First-principles data

With r2SCAN+rVV10, we obtain for initially bare α-MoO3(010), after replacing 7.0 O per nm² by 2 F each (1.29 nm² cell) (remark: a rebuilt layer, which a real surface needn't reach; from a provisional projection; the slab may be too thin) an initial-state average ICOHP of the back bonds to O left unbroken, for surface Mo that gains 2 added F neighbours of -5.96 eV and a final-state average ICOHP of the unbroken back bonds to O of surface Mo atoms having 2 added F neighbors of -6.10 eV. Calculations on restructured amorphous SiO2 bearing OH groups, of which 1.4 per nm² have been replaced with chlorine (A = 1.45 nm² per surface cell) with r2SCAN+rVV10 (remark: from a provisional projection; one patch of a glass that a learned potential made) yield an initial-state average ICOHP of the back bonds to O left unbroken, for surface Si that gains 1 added Cl neighbours of -8.81 eV and a final-state average ICOHP of the unbroken back bonds to O of surface Si atoms having 1 added Cl neighbors of -8.72 eV.